DFT results

Task: estimate the r²SCAN+rVV10 result for Al4Co3Na7O14 (C2/m).
Answer: D_calc 4.29 g/cm^3, formation energy with respect to competing phases 3 meV atom⁻¹ and cohesive energy per atom 5.10 eV/atom

Q: What does r²SCAN+rVV10 give for vacancy-ordered double perovskite Br6Cs2Te?
A: The D_calc is 4.52 g/cm^3, the formation energy with respect to competing phases is -115 meV atom⁻¹ and the cohesive energy per atom is 2.69 eV/atom.

Task: estimate the r²SCAN result for A15 AuNb3.
Answer: D_calc 11.12 g/cm^3, cohesive energy per atom 5.81 eV/atom and density of states at the Fermi energy 1.39 per eV per atom

Task: estimate the r²SCAN result for Cu2Th3P2O4 (I4/mmm).
Answer: D_calc 9.28 g/cm^3, formation energy with respect to competing phases 4 meV atom⁻¹, cohesive energy per atom 6.70 eV/atom and density of states at the Fermi energy 0.01 per eV per atom

Q: What does r²SCAN give for Co2Nb3Tc (Fmm2)?
A: The D_calc is 9.29 g/cm^3, the formation energy with respect to competing phases is 142 meV atom⁻¹, the cohesive energy per atom is 5.92 eV/atom and the density of states at the Fermi energy is 1.05 per eV per atom.

Q: What does r²SCAN+rVV10 give for B4Ir2NdRu2 (P4_2)?
A: The D_calc is 11.35 g/cm^3, the formation energy with respect to competing phases is 21 meV atom⁻¹ and the density of states at the Fermi energy is 0.26 per eV per atom.

Q: What does r²SCAN give for AlAs2Li2Na (I-42d)?
A: The D_calc is 2.99 g/cm^3, the formation energy with respect to competing phases is 37 meV atom⁻¹ and the cohesive energy per atom is 2.99 eV/atom.

Q: What does r²SCAN+rVV10 give for Mg3PbS (Pm-3m)?
A: The D_calc is 4.62 g/cm^3, the cohesive energy per atom is 2.75 eV/atom and the density of states at the Fermi energy is 0.079 per eV per atom.